crystal; space group; theory; remark; result
Ti4GaN2S; P-6m2; MACE-MPA-0 (machine-learned potential); -; "elastic constant C44 118.6 GPa; Poisson's ratio (Hill average) 0.235; longitudinal speed of sound in a polycrystal 7.713 km/s; transverse speed of sound in a polycrystal 4.540 km/s; elastic Debye temperature 643.1 K"
Cd7S2Se2Te3; R3m; Stillinger-Weber (force field); -; "elastic constant C44 24.76 GPa; Poisson's ratio (Hill average) 0.274; longitudinal speed of sound in a polycrystal 3.849 km/s; transverse speed of sound in a polycrystal 2.148 km/s; elastic Debye temperature 230.8 K"
Pb3GeSe4; P4/mmm; PET-OMat-S (machine-learned potential); -; "elastic constant C44 13.29 GPa; Poisson's ratio (Hill average) 0.289; longitudinal speed of sound in a polycrystal 3.305 km/s; transverse speed of sound in a polycrystal 1.801 km/s; elastic Debye temperature 195.9 K"
TiNbRu; I4mm; PET-MAD-S 1.6 (machine-learned potential); -; "elastic constant C44 95.50 GPa; Poisson's ratio (Hill average) 0.280; longitudinal speed of sound in a polycrystal 5.776 km/s; transverse speed of sound in a polycrystal 3.192 km/s; elastic Debye temperature 420.4 K"
Ga3AlP3Sb; R3m; PET-OMAD-S (machine-learned potential); -; "elastic constant C44 34.33 GPa; highest zone-centre vibration of the computed cell 397.6 cm⁻¹; Poisson's ratio (Hill average) 0.264; Vickers hardness (empirical estimate) 5.955 GPa; longitudinal speed of sound in a polycrystal 5.386 km/s; transverse speed of sound in a polycrystal 3.052 km/s"
Be2SnGeP4; I-4; PET-OMat-S+D3(BJ) (machine-learned potential); -; "elastic constant C44 70.26 GPa; Poisson's ratio (Hill average) 0.222; longitudinal speed of sound in a polycrystal 6.439 km/s; transverse speed of sound in a polycrystal 3.847 km/s; elastic Debye temperature 481.9 K"
NaInHfF6; P312; PET-MAD-S 1.6 (machine-learned potential); -; "elastic constant C44 9.97 GPa; Poisson's ratio (Hill average) 0.344; longitudinal speed of sound in a polycrystal 2.932 km/s; transverse speed of sound in a polycrystal 1.431 km/s; elastic Debye temperature 181.4 K"
ScNi2P2; P-3m1; DFT-PBEsol; -; "elastic constant C44 67.41 GPa; Poisson's ratio (Hill average) 0.320; longitudinal speed of sound in a polycrystal 6.471 km/s; transverse speed of sound in a polycrystal 3.329 km/s; elastic Debye temperature 460.1 K"
Sn3Si5; P-43m; hybrid DFT (HSE06); -; "elastic constant C44 58.13 GPa; Poisson's ratio (Hill average) 0.228; Vickers hardness (empirical estimate) 7.199 GPa; longitudinal speed of sound in a polycrystal 5.749 km/s; transverse speed of sound in a polycrystal 3.411 km/s; elastic Debye temperature 383.9 K"
Y2AgCu; P4/mmm; PET-MAD-S 1.6 (machine-learned potential); -; "elastic constant C44 33.43 GPa; Poisson's ratio (Hill average) 0.300; longitudinal speed of sound in a polycrystal 4.140 km/s; transverse speed of sound in a polycrystal 2.214 km/s; elastic Debye temperature 261.0 K"
HfZrGa; P63/mmc; PET-OMat-S (machine-learned potential); -; "elastic constant C44 61.73 GPa; Poisson's ratio (Hill average) 0.274; longitudinal speed of sound in a polycrystal 4.410 km/s; transverse speed of sound in a polycrystal 2.459 km/s; elastic Debye temperature 301.1 K"
Ti3AgN; P63/mmc; PET-OMat-S (machine-learned potential); -; "elastic constant C44 36.05 GPa; Poisson's ratio (Hill average) 0.316; longitudinal speed of sound in a polycrystal 5.852 km/s; transverse speed of sound in a polycrystal 3.038 km/s; elastic Debye temperature 415.7 K"
Cd2HfZn3; P4/mmm; PET-OMAD-S (machine-learned potential); -; "elastic constant C44 35.25 GPa; Poisson's ratio (Hill average) 0.377; longitudinal speed of sound in a polycrystal 3.451 km/s; transverse speed of sound in a polycrystal 1.536 km/s; elastic Debye temperature 199.4 K"
CdAl2; Fm-3m; DFT-PBEsol; -; "elastic constant C44 15.97 GPa; Poisson's ratio (Hill average) 0.440"
Zn3GaAlS6; R3m; MACE-MPA-0 (machine-learned potential); -; "elastic constant C44 23.64 GPa; Poisson's ratio (Hill average) 0.321; longitudinal speed of sound in a polycrystal 5.386 km/s; transverse speed of sound in a polycrystal 2.766 km/s; elastic Debye temperature 339.4 K"
WCuAl2; P4/mmm; PET-OMAD-S (machine-learned potential); -; "elastic constant C44 108.6 GPa; Poisson's ratio (Hill average) 0.285; longitudinal speed of sound in a polycrystal 5.391 km/s; transverse speed of sound in a polycrystal 2.958 km/s; elastic Debye temperature 408.8 K"
SrMgS2O8; P-3m1; MACE-MPA-0 (machine-learned potential); -; "elastic constant C44 30.88 GPa; Poisson's ratio (Hill average) 0.291; longitudinal speed of sound in a polycrystal 5.289 km/s; transverse speed of sound in a polycrystal 2.873 km/s; elastic Debye temperature 398.0 K"
Pd3CuNi2In6; R-3; SevenNet-l3i5 (machine-learned potential); -; "elastic constant C44 36.81 GPa; Poisson's ratio (Hill average) 0.437"
HgY; Pm-3m; DFT-PBEsol; -; "elastic constant C44 39.69 GPa; Poisson's ratio (Hill average) 0.330; longitudinal speed of sound in a polycrystal 3.391 km/s; transverse speed of sound in a polycrystal 1.708 km/s; elastic Debye temperature 195.9 K"
Rb2BaSrSb2; P-4m2; SevenNet-l3i5 (machine-learned potential); -; "elastic constant C44 3.67 GPa; Poisson's ratio (Hill average) 0.357; longitudinal speed of sound in a polycrystal 2.528 km/s; transverse speed of sound in a polycrystal 1.193 km/s; elastic Debye temperature 109.3 K"
CdZn5S4Se2; P3m1; Stillinger-Weber (force field); -; "elastic constant C44 30.83 GPa; Poisson's ratio (Hill average) 0.317; longitudinal speed of sound in a polycrystal 5.197 km/s; transverse speed of sound in a polycrystal 2.693 km/s; elastic Debye temperature 322.2 K"
Ba2CuO2F; R-3m; SevenNet-l3i5 (machine-learned potential); -; "elastic constant C44 12.02 GPa; Poisson's ratio (Hill average) 0.373; longitudinal speed of sound in a polycrystal 3.434 km/s; transverse speed of sound in a polycrystal 1.546 km/s; elastic Debye temperature 183.4 K"
LiRuAs2O6; R3; DFT-PBEsol; not the ground state; "elastic constant C44 4.49 GPa; largest spin moment on one atom 1.530 μB; Poisson's ratio (Hill average) 0.336"
Li2RaGeSe4; I-42m; PET-MAD-S 1.6 (machine-learned potential); -; "elastic constant C44 17.08 GPa; Poisson's ratio (Hill average) 0.328; longitudinal speed of sound in a polycrystal 3.568 km/s; transverse speed of sound in a polycrystal 1.804 km/s; elastic Debye temperature 199.6 K"
Hf3ScP4; P3m1; SevenNet-l3i5 (machine-learned potential); -; "elastic constant C44 78.14 GPa; Poisson's ratio (Hill average) 0.304; longitudinal speed of sound in a polycrystal 5.161 km/s; transverse speed of sound in a polycrystal 2.738 km/s; elastic Debye temperature 345.8 K"
InGa3P2Sb2; R3m; SOGGA; -; "elastic constant C44 25.73 GPa; Poisson's ratio (Hill average) 0.278; Vickers hardness (empirical estimate) 4.788 GPa; longitudinal speed of sound in a polycrystal 4.462 km/s; transverse speed of sound in a polycrystal 2.473 km/s; elastic Debye temperature 279.8 K"
MgY2In; Fm-3m; DFT (r2SCAN); -; "elastic constant C44 57.48 GPa; Poisson's ratio (Hill average) 0.261"
CsNaCrCl6; P312; SevenNet-0 (machine-learned potential); -; "elastic constant C44 5.50 GPa; Poisson's ratio (Hill average) 0.392; longitudinal speed of sound in a polycrystal 3.024 km/s; transverse speed of sound in a polycrystal 1.275 km/s; elastic Debye temperature 134.1 K"
Zr5Ta; P-62m; HISS; doubtful: the cell is unstable against strain in DFT; "elastic constant C44 49.15 GPa; Poisson's ratio (Hill average) 0.332; longitudinal speed of sound in a polycrystal 4.733 km/s; transverse speed of sound in a polycrystal 2.372 km/s; elastic Debye temperature 280.0 K"
Rb2InBiBr6; R3; PET-MAD-S 1.6 (machine-learned potential); -; "elastic constant C44 8.48 GPa; highest zone-centre vibration of the computed cell 153.6 cm⁻¹; Poisson's ratio (Hill average) 0.322; longitudinal speed of sound in a polycrystal 2.303 km/s; transverse speed of sound in a polycrystal 1.180 km/s; elastic Debye temperature 115.3 K"
In2GaPSb2; P3m1; PET-OMat-S (machine-learned potential); -; "elastic constant C44 19.87 GPa; Poisson's ratio (Hill average) 0.277; Vickers hardness (empirical estimate) 3.479 GPa; longitudinal speed of sound in a polycrystal 3.813 km/s; transverse speed of sound in a polycrystal 2.119 km/s; elastic Debye temperature 223.8 K"
Ta3WO6; R3; PET-MAD-S 1.6 (machine-learned potential); -; "elastic constant C44 119.6 GPa; highest zone-centre vibration of the computed cell 589.2 cm⁻¹; Poisson's ratio (Hill average) 0.316; longitudinal speed of sound in a polycrystal 5.506 km/s; transverse speed of sound in a polycrystal 2.858 km/s; elastic Debye temperature 424.1 K"